zincblende Si0.5Ge0.5, Cd incorporated on the Si sublattice (CdSi), an ordered alloy, charge -1, spin 1/2, about Cs symmetry, nucleus: Cd with 4 Ge at 2.51 to 2.63 Å, part of the defect, 2.63 Å from the atom with the most spin; hybrid DFT (HSE06) (remark: sensitive to the k-mesh; the isotropic part lacks core polarization); ¹¹¹Cd isotropic hyperfine coupling constant 116 MHz; b(¹¹¹Cd) [A∥ = a + 2b] -60.1 MHz
GaN, defect pair of Cd incorporated on the Ga sublattice and Cd incorporated on the Ga sublattice (CdGa–CdGa), charge +1, spin 3/2, about C1 symmetry, nucleus: Cd with 4 N at 2.11 to 2.19 Å, part of the defect, 2.14 Å from the atom with the most spin; r²SCAN on HSE06 geometries (remark: the isotropic part lacks core polarization); ¹¹¹Cd isotropic hyperfine coupling constant 161 MHz; b(¹¹¹Cd) [A∥ = a + 2b] 3.20 MHz
diamond (C), substitutional Cd atom (CdC), charge -1, spin 1/2, about C3v symmetry, nucleus: Cd with 12 C at 1.90 to 2.60 Å, part of the defect, 1.94 Å from the atom with the most spin; r²SCAN on HSE06 geometries (remark: the isotropic part lacks core polarization); ¹¹¹Cd isotropic hyperfine coupling constant 310 MHz; b(¹¹¹Cd) [A∥ = a + 2b] -155 MHz